Na2CaGdF8 [I-4m2] by hybrid DFT (HSE06) => computed single-spin-channel band gap 9.70 eV
orthorhombic C4Nb3Ti [Cmmm] by DFT (r2SCAN) => CIELAB lightness L* 67, redness (a*) 4, CIELAB b* 1, C* value in CIELAB color space 4
triclinic C12H32Cl2CuN4O8 [P-1] by r²SCAN+rVV10 shifted to the HSE06 gap => long-wavelength refractive index 1.58, ε_inf 2.50, refractive index at a wavelength of 589 nm 1.60, long-wavelength birefringence 0.044, optical birefringence at 589 nm 0.054, Abbe number (νd) 54
monoclinic O8Ti3Zn2 [C2/m] by DFT (r2SCAN) => hole effective mass at 19° from the a* axis 1.3 mₑ, hole mass 19° off the c-axis 2.5 mₑ, hole mass along the b-axis 6.0 mₑ
(N2H5)(BF4) [C2/c] by hybrid DFT (HSE06) => computed band gap 8.3 eV
orthorhombic CdLiNbO4 [Cmcm] by DFT (r2SCAN) => energy separation between the two highest valence bands 0.02 eV
orthorhombic GaRu4V3 [Pmmm] by DFT (r2SCAN) => CIELAB lightness L* 83, redness (a*) -1, CIELAB b* 0.00, C* value in CIELAB color space 1
Fe2NiAu [P4/mmm] by DFT (r2SCAN) => reflectivity (450 nm) 58 %, reflectivity (550 nm) 60 %, reflectivity (633 nm) 62 %, reflectivity (650 nm) 63 %